Crystal & Case & Functional & Mean length of its Si-Si bonds to the surface (before the kick) [Å] & Si-F bond length within the group (before the kick) [Å] & Q_Bader(group) before recoil [e] \\
\hline
F/Si(100) at a coverage of 1.7 nm⁻² (substrate initially bare with p(2×2) buckled dimers) & recoil ejection of SiF from the surface, kick along the outward normal to the group SiF as a whole, which has 3 Si-Si bonds to the surface and whose Si lies 1.51 Å below the highest atom, 1.18 nm² cell at 0 K & r²SCAN & 2.37 & 1.62 & 0.00 \\